HSE06 hybrid DFT predicts that Mn3Co2PtIr2 intermetallic (Fmm2) (remark: not the ground state) has a net magnetic moment of 0.00 μB per atom. DFT-LDA gives Mg2Al2Se5 (P-3m1) (at 2 GPa) a calculated smallest direct gap of 1.319 eV. EAM (force field) predicts that Ag2PtCu4Al3 intermetallic (P3m1) has a lowest optical phonon at the zone centre (negative if imaginary) of 22.68 cm⁻¹. HLE16 gives BaSeBr (Immm) a calculated smallest direct gap of 2.416 eV. LAK gives Mg2PN3 (Cmc2_1) (+1.5% uniaxial strain parallel to [001]) an onset of strong absorption (10 per μm) of 5.980 eV, a reflectance at 589 nm of 10.82 %, a refractive index at 589 nm of 1.980, an extinction coefficient at 589 nm of 0.000, a refractive index at 193 nm of 2.638 and an extinction coefficient at 193 nm of 0.406. GGA-PBEsol gives Si2CN4 (Aea2) (+1% uniaxial strain parallel to [010]) (remark: doubtful) a hole mass (harmonic mean over directions) of 2.103 m_e. GAM predicts that Hg3TeSe2 (Cmc2_1) (uniaxially strained by -3% along [001], zero transverse strain) has an energy relative to the unstrained cell of 6.298 meV/atom and a uniaxial stress, positive in tension of -1.788 GPa. BEEF-vdW gives Nb2Co4Si3 (P-3m1) (on the lattice of Nb2Co4Al3) a density of states within about 0.2 eV of the Fermi level of 0.674 states/eV per atom, a spin polarisation near the Fermi level of -32.43 % and a largest spin moment on one atom of 1.134 μB. GGA-PBEsol gives BaWO4 (barium tungsten oxide) (I4_1/amd) a formation energy of -2.67 eV per atom. Measurements on BaWO4 (I41/a) find a formation enthalpy of -402 kcal/mol (298 K). r2SCAN+D3(BJ) predicts that Mo2Se3Te (Pm) has a volume of 22.3 Å³ per atom. r2SCAN0 gives C6H8N2O2 (P2_1/c) (ε_biax = +2% in the (010) plane, all other strains zero) a calculated band gap of 4.15 eV. HSE06 hybrid DFT predicts that BaSrTi2Sn4O12 (I4mm) (+1% biaxial strain in the (001) plane) has a calculated smallest direct gap of 3.131 eV. HSE06+D3(BJ) predicts that the zirconium titanium molybdenum sulfide ZrTiMo2S8 (P-6m2) (remark: doubtful: it includes the strain energy of another functional's geometry) has a formation energy of -1.20 eV per atom. SCAN+rVV10 gives Hf4ZrS9Te (P3m1) (ε_biax = +1% in the (0001) plane, all other strains zero) a density of states within about 0.4 eV of the Fermi level of 0.192 states/eV per atom. PET-OMAD-S (machine-learned potential) gives W3Pt intermetallic (Pm-3n) (+1% biaxial strain parallel to (001)) a volume of 15.7 Å³ per atom. PET-OMAD-S (machine-learned potential) predicts that TaRhAl5 (P4/mmm) (on the lattice of ZrRhAl5) has an elastic constant C44 of 58.37 GPa, a Poisson's ratio (Hill average) of 0.280, a longitudinal speed of sound in a polycrystal of 5.491 km/s, a transverse speed of sound in a polycrystal of 3.037 km/s and an elastic Debye temperature of 394.6 K. GGA-PBEsol predicts that the calcium zinc arsenide Ca3Zn2As4 (C2/m) has a formation energy of -0.85 eV per atom. HSE06 hybrid DFT predicts that Pt4CoNi (P4/nmm) (+4.5% shear strain between [110] and [001]) has a net magnetic moment of 0.74 μB per atom. HSE06@PBE gives CuAu-ordered Ga2PAs (P-4m2) (+1% biaxial strain in the (001) plane) a calculated band gap of 1.77 eV. In experiments on unstrained GaP0.5As0.5 (alloy, F-43m), the band gap is 2.05 eV. optB88-vdW predicts that monoclinic benzene (C6H6) (+3% biaxial strain parallel to (001)) has a mean electron effective mass of 1.52 electron masses. evGW@r2SCAN predicts that cassiterite (tin(IV) oxide) (+0.75% shear, axes [110] and [001]) has a calculated smallest direct gap of 3.616 eV. When unstrained SnO2 (rutile, P42/mnm) is measured, the band gap is 3.5 eV. mBJ predicts that the manganese zinc scandium selenide MnZnSc4Se8 (F-43m) has a net magnetic moment of 0.36 μB per atom. BEEF-vdW gives InBPAs (R3m) a formation energy of 0.02 eV per atom. PET-OMat-S (machine-learned potential) predicts that Nb2AlC MAX phase (P6_3/mmc) has a volume of 14.8 Å³ per atom. DFT-LDA gives PuMg2 intermetallic (Fd-3m) (remark: without LO-TO splitting) a highest zone-center phonon frequency of 366 cm⁻¹. rSCAN gives the iridium nickel tin carbide Ir2Ni4Sn2C (P4/mmm) a density of states within about 0.2 eV of the Fermi level of 0.614 states/eV per atom. r2SCAN meta-GGA gives the rubidium yttrium thallium selenide RbY2TlSe4 (P-6m2) (-1% biaxial strain parallel to (11-20)) an energy relative to the unstrained cell of 1.598 meV/atom and a mean in-plane stress, positive in tension of -0.826 GPa. MACE-MPA-0 (machine-learned potential) predicts that C15 LuNi2 has a bulk modulus of 116 GPa. r2SCAN meta-GGA predicts that In3GaGe4O14 (R-3m) has a formation energy of -1.85 eV per atom. DD-r2SCANH gives C18H4Cl4N4S4 (P-1) (pressurized to 0.5 GPa) (remark: doubtful: the k-mesh, or the interpolation on it, may be too coarse) a calculated band gap of 2.30 eV. HSE06 hybrid DFT predicts that Y2TiMoCSi2 (Cm) (Cm chemical order, 33% hetero-pairs) has a density of states within about 0.4 eV of the Fermi level of 0.322 states/eV per atom, a spin polarisation near the Fermi level of -2.53 % and a largest spin moment on one atom of 0.675 μB. PBEsol+DMFT predicts that MoRu4Co3 (Cmm2) has a largest lasting moment of a d shell in the paramagnet of 0.394 μB, a largest instantaneous moment of a d shell of 1.779 μB and a mass enhancement of the quasiparticles of 1.467.